Computed values

As1 Hf1 I1 [P3m1] (+2% (0001) biaxial strain) was studied in PET-OMAD-S+D3(BJ) (machine-learned potential), where its average volume per atom equals 26.3 A^3/atom.
Al1 In6 Sb7 [R3] was studied in GGA-PBE, where its volumetric mass density equals 5.244 g/cm3, its ⟨dNN⟩ equals 2.808 angstrom, its lattice parameter a equals 12.29 angstrom, its c lattice constant equals 11.38 angstrom and its mean bond length between the In site and its 4 nearest neighbours equals 2.869 angstrom.
PbHgTe2 [R3m] was studied in HSE06@PBE, where its calculated minimum vertical band gap equals 1.198 eV.
lutetium tantalate [Cmmm] (with the lattice vectors of ScTaO4) was studied in GGA-PBEsol (remark: without LO-TO splitting), where its highest Γ-point phonon frequency equals 885 cm⁻¹.
MnBr2 [C2/m] (+1.6% biaxial strain in the (001) plane) was studied in rVV10 (remark: doubtful), where its harmonic average of the effective mass of holes over crystal directions equals 1.339 m_0.
ThNi2 [P6/mmm] was studied in MACE-MPA-0 (machine-learned potential), where its bulk elastic modulus equals 109 GPa.
cotunnite hafnia [Pnma] (-2.25% (100) biaxial strain) was studied in r²SCAN, where its calculated band gap Eg equals 3.65 eV. Measurements on unstrained HfO2 (phase not stated) find a band gap of 5.5 eV (approximate).
Cs2 I6 In1 K1 [Fm-3m] (-1.2% (001) biaxial strain) was studied in MACE-MPA-0 (machine-learned potential), where its average volume per atom equals 49.7 A^3/atom.
B2 P3 Sb1 [P3m1] was studied in GGA-PBE, where its density of states within about 0.2 eV of the Fermi energy equals 0.174 states/eV per atom.
Within LAK, WRe3 [P4/mmm] (remark: doubtful) is found to have a Fermi-surface average of vF of 7.343 10⁵ m/s.
Within GGA-PBE, Au3 Nb1 Se4 [P-43m] is found to have a C44 of 13.27 GPa.
Within Tersoff (force field), Ge5 Si1 [P3m1] (+2% (0001) biaxial strain) is found to have an average volume per atom of 22.9 A^3/atom.
Within r²SCAN, Cu1 F4 Tl1 [R-3m] (remark: doubtful: it includes the strain energy of another functional's geometry) is found to have a formation enthalpy of -1.72 eV/atom.
face-centered cubic nickel was studied in r²SCAN, where its density of states within about 0.2 eV of the Fermi energy equals 1.274 states/eV per atom, its Fermi-surface average of vF equals 3.447 10⁵ m/s, its spin polarization near the Fermi level equals -77.51 %, its shear modulus (VRH average) equals 105.9 GPa, its Hill-averaged Young's modulus equals 273.4 GPa and its C11 equals 308.1 GPa. When it is measured, the shear modulus is 76 GPa (fcc), the Young's modulus is 210 GPa (fcc) and the C11 is 246.5 GPa (cubic, single crystal, 298 K).
anticotunnite caesium selenide was studied in HSE06@PBE, where its calculated minimum vertical band gap equals 2.665 eV.
Ga2 In1 O6 Sc1 [P-3m1] was studied in r²SCAN (remark: doubtful: it includes the strain energy of another functional's geometry), where its formation enthalpy equals -2.49 eV/atom.
InGa3AlN5 [Cm] (+3% uniaxial strain along [100], other dimensions held) was studied in GFN1-xTB (tight binding), where its energy relative to the unstrained structure equals 6.236 meV/atom and its σ (uniaxial, tension positive) equals 4.788 GPa.
Lu2 Mg1 O6 Ti1 [P4/mmm] (with the lattice vectors of MgLa2TiO6) was studied in SevenNet-l3i5 (machine-learned potential) (remark: without LO-TO splitting), where its highest Γ-point phonon frequency equals 733 cm⁻¹.
Within PET-OMat-S (machine-learned potential), cobalt distannide [I4/mcm] (remark: without LO-TO splitting) is found to have a highest Γ-point phonon frequency of 214 cm⁻¹.
Within PBE+D3(BJ), Mo1 Re1 Se4 [P-6m2] is found to have a density of states within about 0.2 eV of the Fermi energy of 0.561 states/eV per atom.
Hf1 O6 Sr2 Ti1 [Amm2] (uniaxially strained by -1.2% along [100]) was studied in GGA-PBEsol, where its average volume per atom equals 12.9 A^3/atom.
A 2D sheet of Pt2 S3 Se3 Sn1 was studied in r²SCAN+D3(BJ), where its calculated band gap Eg equals 0.72 eV.
Mo1 Se4 Te4 W3 [Pmm2] (uniaxially strained by -3% along [001]) was studied in PBE+D3(BJ), where its average volume per atom equals 21.7 A^3/atom.
Within GGA-PBEsol, Co3 Ge2 Pd1 Si2 [Pm] is found to have a formation enthalpy of -0.46 eV/atom.